Simulation summary

Task: estimate the DD-RSH-CAM result for Ge on P's site in zinc-blende GaP (space group F-43m).
Answer: distance from the Ge atom to its nearest neighbour, Ga (charge +1) 2.38 Å, displacement of the Ge atom from the lattice site (charge +1) 0.10 Å, distance from the Ge atom to its nearest neighbour, Ga (charge 0) 2.39 Å, displacement of the Ge atom from the lattice site (charge 0) 0.04 Å, distance from the Ge atom to its nearest neighbour, Ga (charge -1) 2.37 Å and displacement of the Ge atom from the lattice site (charge -1) 0.02 Å

Q: What does LAK + defect scattering theory give for the aluminum self-interstitial in YAl2 (space group #227) (remark: not checked against measurements; a host atom left its site as it relaxed)?
A: The residual resistivity in the dilute limit is 34.9 μΩ cm per at.%.

Q: What does rev-vdW-DF2 give for the reaction MoCl* → Mo* + Cl* on Mo/Si-terminated tetragonal MoSi2(110) (remark: this method puts whole depositions too far uphill)?
A: The reaction energy (each species adsorbed separately) is 0.68 eV.

Q: What does r²SCAN+rVV10 give for a potassium interstitial defect in alpha-SnO?
A: The Bader charge of the K atom (defect charge +1) is 0.67 e.

Q: What does HSE06 on r²SCAN geometries give for an In atom (bonded to 5 O; to 6 O without the defect; 2.41 Å from the defect) at an O vacancy holding two H (charge +2; as one H on metal and a hydroxyl; the missing O was bonded to 3 In and 1 Zn; nearest metals Zn at 1.9 Å, In at 2.1 Å, In at 2.2 Å, In at 2.4 Å and In at 3.6 Å) in amorphous phase of In-Ga-Zn-O with 4:1:1 cation stoichiometry (remark: such values missed their lab check, which had only other elements; a learned potential made the glass; the sign means little, as η is near 1)?
A: The quadrupole coupling C_Q of ¹¹⁵In is -203 MHz.

Task: estimate the r²SCAN+rVV10 result for polar orthorhombic (Pca21) Hf0.5Zr0.5O2 with Sc on 6.25% of the cation sites and compensating vacancies on 1.56% of the O sites ((111) film at +1% biaxial strain, one quasi-random Hf15Zr15Sc2O63 cell, uniform polarization reversal through the tetragonal structure).
Answer: mean travel of the anions relative to the cations 0.525 Å and effective charge of an anion over its travel -1.96 e

Q: What does r²SCAN+rVV10//rev-vdW-DF2 give for Cl/Ti5Si3(0001) adlayer system with atomic Cl on the mixed Si/Ti termination (1.44 nm² cell) (remark: not checked against measurements; the surface itself rearranges; run without spin, with rev-vdW-DF2's change with spin added; the program warned about an electronic state)?
A: The mean formation energy per adsorbate (9.7 per nm², against Cl2(g)) is -2.25 eV.

Task: estimate the harmonic transition-state theory on optB88-vdW//rev-vdW-DF2 result for the reaction CHCC* + O* → CCC* + OH* on Mo(111) (remark: the same calculation in rev-vdW-DF2 missed its lab check on barriers).
Answer: log10 of the forward rate constant in s⁻¹ (200 °C, per site at unit coverages) -2.5, log10 of the forward rate constant in s⁻¹ (300 °C, per site at unit coverages) 0.2, log10 of the forward rate constant in s⁻¹ (400 °C, per site at unit coverages) 2.2 and log10 of the backward rate constant in s⁻¹ (300 °C, per site at unit coverages) 10.2

Task: estimate the RPBE//rev-vdW-DF2 result for (CH3)3CN adlayer on Al-terminated Al3Ta(110) (1.86 nm² cell) (remark: not checked against measurements; the surface itself rearranges; at best metastable in rev-vdW-DF2; lies above a mixture of thinner and denser layers in rev-vdW-DF2; may be far too high, as forms that rebuild the surface were set aside).
Answer: mean formation energy per adsorbate (4.8 per nm², against CH4(g), NH3(g) and H2(g)) 5.58 eV

Q: What does RPBE//rev-vdW-DF2 give for the reaction iPr-dad* → 2 CH3CH(CH3)NCH* on Al/Co-terminated CoAl(110) (iPr-dad: 1,4-diisopropyl-1,4-diazabutadiene) (remark: not checked against measurements)?
A: The reaction energy (each species adsorbed separately) is -0.71 eV.

Task: estimate the HSE06-D3(BJ)//r²SCAN+rVV10 result for the reaction Ru(acac)2(CO)2 → Ru(acac)(CO)2* + acac* (Ru(acac)2(CO)2 = bis(acetylacetonato)dicarbonylruthenium) on amorphous WO3 with 4.1 OH/nm² (model of the native oxide on W) (1.46 nm² cell) (remark: not checked against measurements; one patch of a glass that a learned potential made).
Answer: reaction energy (from the separated reactants to the adsorbed products) -0.09 eV

Q: What does a collision-limit estimate on PBE0-D3(BJ) with Lindemann falloff give for the gas-phase reaction Al(C2H5)2(acac) → Al(C2H5)(acac) + C2H5 (acac: acetylacetonate) (remark: not checked against measurements)?
A: The log10 of an upper bound on the rate constant in s⁻¹ (300 °C, in 100 Pa of N2) is -6.7.

Q: What does RPBE on rescaled r²SCAN geometries give for He bound to a monovacancy in W (space group #229) (He next to 14 W, including the vacancy's formation, He taken from He gas) (remark: not checked against measurements)?
A: The solution energy (without zero-point energy) is 4.95 eV and the solution energy (with zero-point energy from r2SCAN) is 5.04 eV.

Task: estimate the r²SCAN on r²SCAN+rVV10 geometries result for an O atom (bonded to C, and to Rh of the surface) of intact adsorbed acetic acid on clean Rh(111) (coverage 1.01 per nm²).
Answer: Bader charge of O (ground state) -1.17 e, Bader charge of O (with the core hole, counting its charge) -0.73 e and adsorbate's gain of Bader electrons with the core hole (which overstates the charge transfer) 0.56

Q: What does HSE06 on r²SCAN geometries give for an O atom (neighbours Ga at 1.84 Å (which has 5 O), Zn at 1.99 Å (4 O), In at 2.20 Å (6 O), In at 2.52 Å (6 O); 3.57 Å from the defect) at interstitial H (charge -1; as H on metal; nearest metals Ga at 1.6 Å, Ga at 2.2 Å, Ga at 3.2 Å, Ga at 3.3 Å and In at 3.4 Å) in amorphous phase of In-Ga-Zn-O with 1:4:1 cation stoichiometry (remark: such values missed their lab check; a learned potential made the glass; usually not the lowest form at this charge; includes a lasting rearrangement of the glass)?
A: The quadrupole coupling C_Q of ¹⁷O is -3.83 MHz and the field-gradient asymmetry η is 0.21.

Q: What does r²SCAN-D4//ωB97X-D3(BJ) give for the gas-phase dissociative electron attachment e⁻ + MoCl3(NCMe)2 → MoCl2(NCMe)2⁻ + Cl (NCMe: acetonitrile) (remark: not checked against measurements; a ground state's spin is unsure)?
A: The thermochemical threshold energy at 0 K is 2.84 eV.